First-principles data

In2VO5 (Cmcm, #63) by r2SCAN+U → site-averaged V spin moment (incl. induced contributions) 1 Bohr magnetons
CsPdF3 (Pm-3m, #221) by DFT (r2SCAN) → site-averaged Pd spin moment (incl. induced contributions) 1.9 Bohr magnetons
K2MnZr3S8 (R3m, #160) by r2SCAN+rVV10 → site-averaged Mn spin moment (incl. induced contributions) 5 Bohr magnetons
TlBiVCl6 (P-31c) by r2SCAN+U+rVV10 → site-averaged V spin moment (incl. induced contributions) 3 Bohr magnetons
Na3Li3CoCl8 (R-3m, #166) by r2SCAN+U → site-averaged Co spin moment (incl. induced contributions) 3 Bohr magnetons
Y2ScZn2 (P4/mbm) by DFT (r2SCAN) → site-averaged Sc spin moment (incl. induced contributions) 0.57 Bohr magnetons
DyCrO3 (Pnma) by DFT (r2SCAN) → site-averaged Cr spin moment (incl. induced contributions) 2.93 Bohr magnetons
C16H20NiO10 (P-1, #2) by r2SCAN+rVV10 → site-averaged Ni spin moment (incl. induced contributions) 2 Bohr magnetons
Bi2CrPaO6 (P1, #1) by r2SCAN+U → site-averaged Cr spin moment (incl. induced contributions) 3 Bohr magnetons
YFe2Si2B (P4/mmm, #123) by DFT (r2SCAN) → site-averaged Fe spin moment (incl. induced contributions) 1.67 Bohr magnetons
Cs2KZnF6 (Fm-3m, #225) by DFT (r2SCAN) → site-averaged Zn spin moment (incl. induced contributions) 1 Bohr magnetons
VWF6 (R-3, #148) by r2SCAN+U → site-averaged V spin moment (incl. induced contributions) 3 Bohr magnetons, site-averaged W spin moment (incl. induced contributions) 2 Bohr magnetons
AlVF6 (R-3, #148) by r2SCAN+U → site-averaged V spin moment (incl. induced contributions) 2 Bohr magnetons
Eu2(CN2)Cl2 (C2/m) by r2SCAN+U → site-averaged Eu spin moment (incl. induced contributions) 6.99 Bohr magnetons
La2ScCrSe6 (P21/c, #14) by DFT (r2SCAN) → site-averaged Cr spin moment (incl. induced contributions) 3 Bohr magnetons
Na2Mn2TiSe6 (C2/m, #12) by DFT (r2SCAN) → site-averaged Mn spin moment (incl. induced contributions) 4 Bohr magnetons
EuZnAsF (P4/nmm, #129) by r2SCAN+U → site-averaged Eu spin moment (incl. induced contributions) 6.99 Bohr magnetons
Fr2CrS2 (Ibam) by DFT (r2SCAN) → site-averaged Cr spin moment (incl. induced contributions) 3.83 Bohr magnetons
GaCrIrO6 (P42nm, #102) by DFT (r2SCAN) → site-averaged Cr spin moment (incl. induced contributions) 2.23 Bohr magnetons, site-averaged Ir spin moment (incl. induced contributions) 0.67 Bohr magnetons
Co2IrO6 (P42/mnm, #136) by DFT (r2SCAN) → site-averaged Co spin moment (incl. induced contributions) 0.18 Bohr magnetons, site-averaged Ir spin moment (incl. induced contributions) 0.62 Bohr magnetons
BiGaCrO6 (P42nm, #102) by DFT (r2SCAN) → site-averaged Cr spin moment (incl. induced contributions) 2 Bohr magnetons
Ac5Ru2O12 (C2/m, #12) by DFT (r2SCAN) → site-averaged Ru spin moment (incl. induced contributions) 2.43 Bohr magnetons
Ca2VO3 (Immm, #71) by DFT (r2SCAN) → site-averaged V spin moment (incl. induced contributions) 2.87 Bohr magnetons
ZnCrF5 (P21/c, #14) by r2SCAN+U → site-averaged Cr spin moment (incl. induced contributions) 3 Bohr magnetons